According to rev-vdW-DF2, AlH3(N(CH3)3) adsorbed on Al/Ni-terminated NiAl(110) precovered with 0.6 iPr-amd per nm² (1.64 nm² cell, iPr-amd: N,N'-diisopropylacetamidinate) has a shortest adsorbate-to-substrate Al–Ni bond distance of 2.42 angstrom, a shortest Al(adsorbate)–Al(surface) bond length of 2.86 angstrom, a shortest adsorbate-to-substrate H–Ni bond distance of 1.56 angstrom, a d_Al–N of the adsorbed species of 2.10 angstrom, a max. C-N bond length (adsorbate) of 1.49 angstrom and a max. Al-H bond length (adsorbate) of 1.85 angstrom.

At the harmonic transition-state theory on rev-vdW-DF2 level, the dissociation of adsorbed BH$_3$ into adsorbed BH$_2$ and H on O-precovered Mo(110) (10.7 O atoms per nm²) (1.12 nm² surface supercell) (remark: this method missed its lab check on clean surfaces' barriers; the layer rearranges into a higher form than its reference, and a lower one may exist; the layer has a lower arrangement that the search missed) shows a decadic logarithm of the forward rate coefficient in s⁻¹ at 200 °C of 12.0, a decadic logarithm of the forward rate coefficient in s⁻¹ at 300 °C of 12.2 and a decadic logarithm of the forward rate coefficient in s⁻¹ at 400 °C of 12.3.